First-principles data

* freestanding Hf₀.₅Zr₀.₅O₂ membrane with (111) faces and 5 cation layers, derived from the polar oIII polymorph (Pca2_1), polar axis c, Hf and Zr in alternate planes, with 2 H2O taken up on each face and 1 × (H⁺ taken off on the positive face and H⁺ added on the negative face) per 45 Å² cell: r2SCAN+rVV10 (remark: not checked against measurements; sensitive to the arrangement of H; the k-mesh can miss a band edge) IP of the P+ surface 6.26 eV, ionisation potential at the negatively polarised face 6.32 eV, Eea (positively polarised face) 1.71 eV, electron affinity χ of the negatively poled surface 1.77 eV, calculated band-gap energy (counting any surface states) 4.56 eV
* H interstitial in amorphous In-Ga-Zn-O (In:Ga:Zn = 4:1:1), 174-atom sample no. 2: HSE06 (relaxed in HSE06) (remark: a learned potential made the glass; the activation energy is too high, to judge by measurements) percolation threshold energy for long-range hopping above the most stable site, charge state +1 1.29 eV
* AlN (wurtzite), Zn content 8.33% and Hf content 8.33% of cation sites, (0001) film at 0% biaxial strain, one quasi-random Al40Zn4Hf4N48 cell: LDA (remark: not checked against measurements) cell parameter a 3.143 angstrom, c-axis length 4.970 angstrom
* beta-Ga₂O₃, oxygen vacancies, threefold (two tetrahedral Ga neighbors) O site, neutral, averaged over directions: HSE06 (partly with r2SCAN force constants) + T-matrix and Boltzmann transport (remark: the same calculation in r2SCAN missed its lab check; a lower structure may have been missed; this charge state may not be the stable one) defect concentration giving ΔκL/κL,0 = −10% at 300 K 1.1e+20 cm⁻³
* B-doped wurtzite GaN with B on 16.7% of cation sites, stress-free, one quasi-random Ga40B8N48 cell, single domain: PBEsol (remark: the same calculation in r2SCAN+rVV10 missed its lab check) piezoelectric strain coefficient d31 -0.7 pm/V, piezoelectric strain coefficient d15 -2.3 pm/V
* polar orthorhombic (Pca21) ZrO2 with Ga on 6.25% of the cation sites and compensating vacancies on 1.56% of the O sites, (001) film at 0% biaxial strain, one quasi-random Zr30Ga2O63 cell, single domain, axis 1 the long one and 3 along the polarization as counted from fluorite: r2SCAN (remark: not checked against measurements) stiffness coefficient C44 70 GPa, stiffness coefficient C55 54 GPa, stiffness coefficient C66 92 GPa
* m-HfO₂, La_Hf, charge +1, spin 1, about C1 symmetry, nucleus: Hf with 7 O at 2.04 to 2.18 Å, 2.04 Å from the atom with the most spin: HSE06 (remark: a lower, rearranged state exists; the isotropic part lacks core polarization) smallest-magnitude principal value of the ¹⁷⁷Hf hyperfine tensor -12.2 MHz, ¹⁷⁷Hf principal hyperfine coupling constant (middle by magnitude) -13.2 MHz, ¹⁷⁷Hf principal hyperfine coupling constant (largest in magnitude) -13.4 MHz
* SiO₂ (amorphous, Si-CH₃ coverage 4.1 nm⁻²), N atom (in a molecule with no bond to the surface; bonded to 2 C) of intact adsorbed imidazole, coverage 0.69 per nm²: r2SCAN+rVV10 (remark: one small patch, and a learned potential made the glass) shortest N–C bond length 1.31 angstrom, longest N–C bond 1.37 angstrom, z coordinate relative to the highest non-hydrogen atom of the slab without adsorbate -0.9 angstrom
* amorphous multicomponent oxide with In, Ga and Zn cations in a mole ratio of 5:1:6, O atom (bonded to 1 In and 3 Zn at 1.95 to 2.14 Å), defect-free, quenched sample 4: r2SCAN with semicore states (remark: such values missed their lab check; a learned potential made the glass) C_Q (e²qQ/h) of ¹⁷O -2.47 MHz
* SiClCH2CHCH2 adsorbed on Co/Si-terminated CoSi(100): r2SCAN+rVV10//rev-vdW-DF2 (remark: the same calculation in rev-vdW-DF2 missed its lab check; the slab's lower magnetic state isn't used) formation energy referenced to gas-phase CH₄, SiH₄, HCl and H₂ 0.14 eV
* SiF₄ on the Si-terminated PtSi(011) surface (axes b < a < c): detailed balance with unit sticking on r2SCAN+rVV10//rev-vdW-DF2 (remark: the same calculation in rev-vdW-DF2 missed its lab check on binding energies) lg(k_des/s⁻¹) at T = 200 °C 12.4, lg(k_des/s⁻¹) at T = 300 °C 12.7, lg(k_des/s⁻¹) at T = 400 °C 12.9
* unimolecular decomposition of SiH₂ClI(g) to SiH₂Cl(g) and I(g): r2SCAN-D4//ωB97X-D3(BJ) (remark: not checked against measurements) ΔE_diss(0 K) 3.07 eV